First-principles data

4H-SiC (P63mc), P on Si's site, 4H polytype, quasi-cubic (k) Si site, charge +1, no free-carrier scattering, averaged over directions / HSE06 (partly with r²SCAN force constants) + T-matrix and Boltzmann transport (remark: the same calculation in r2SCAN missed its lab check on dopants that give free carriers; the defect's scattering is probably a little low) / defect density required to reduce the lattice thermal conductivity by 10% at 300 K 2.8e+20 cm⁻³
MgO, Hf<sub>Mg</sub>, defect charge +2, carrier-phonon scattering not included / r²SCAN + T-matrix and Boltzmann transport (remark: this method missed its lab check on dopants that give free carriers; the defect's scattering is probably a little low) / defect density required to reduce the lattice thermal conductivity by 10% at 300 K 1.7e+19 cm⁻³ / defect density required to reduce the lattice thermal conductivity by 50% at 300 K 2.3e+20 cm⁻³
zinc-blende GeSi, Pb<sub>Ge</sub>, ordered approximant, zero net defect charge / HSE06 (partly with r²SCAN force constants) + T-matrix and Boltzmann transport (remark: the same calculation in r2SCAN missed its lab check; the real, disordered material conducts heat much less well) / defect density required to reduce the lattice thermal conductivity by 10% at 300 K 9e+17 cm⁻³ / defect density required to reduce the lattice thermal conductivity by 50% at 300 K 3.3e+19 cm⁻³
cubic C (Fd-3m), Nb<sub>C</sub>, charge state -1, 2 unpaired electrons, free-carrier scattering neglected / r²SCAN + T-matrix and Boltzmann transport (remark: this method missed its lab check on dopants that give free carriers; leaves out scattering by the defect's spin or reorientation) / defect density required to reduce the lattice thermal conductivity by 10% at 300 K 1.3e+18 cm⁻³ / defect density required to reduce the lattice thermal conductivity by 50% at 300 K 1.8e+19 cm⁻³
beta-Si<sub>3</sub>N<sub>4</sub>, Mg<sub>Si</sub>, uncharged, 2 unpaired electrons per defect, mean over crystal directions / r²SCAN + T-matrix and Boltzmann transport (remark: this method missed its lab check; leaves out scattering by the defect's spin or reorientation; this method makes the pure crystal's conductivity far too high; a defect's relative effect may be much too large; the force constants are rough; sensitive to a small gap between the defect's levels) / defect density required to reduce the lattice thermal conductivity by 10% at 300 K 3.8e+18 cm⁻³ / defect density required to reduce the lattice thermal conductivity by 50% at 300 K 5e+19 cm⁻³
InP, Pt<sub>In</sub>, defect charge -1, carrier-phonon scattering not included / r²SCAN + T-matrix and Boltzmann transport (remark: this method missed its lab check on dopants that give free carriers; the defect's scattering is probably a little low; rough, as its electronic state depends on the k-points) / defect density required to reduce the lattice thermal conductivity by 10% at 300 K 1.1e+18 cm⁻³ / defect density required to reduce the lattice thermal conductivity by 50% at 300 K 2.3e+19 cm⁻³
wurtzite BeO (P6<sub>3</sub>mc), S<sub>O</sub>, uncharged defects, mean over crystal directions / PBEsol (partly with r²SCAN force constants) + T-matrix and Boltzmann transport (remark: the same calculation in r2SCAN missed its lab check) / defect density required to reduce the lattice thermal conductivity by 10% at 300 K 1.2e+19 cm⁻³ / defect density required to reduce the lattice thermal conductivity by 50% at 300 K 1.7e+20 cm⁻³
GaSb, Zn<sub>Ga</sub>, defect charge -1, carrier-phonon scattering not included / PBEsol (partly with r²SCAN force constants) + T-matrix and Boltzmann transport (remark: the same calculation in r2SCAN missed its lab check on dopants that give free carriers; the defect's scattering is probably a little low; the host's gap nearly or wholly closes in this functional) / defect density required to reduce the lattice thermal conductivity by 10% at 300 K 1.1e+20 cm⁻³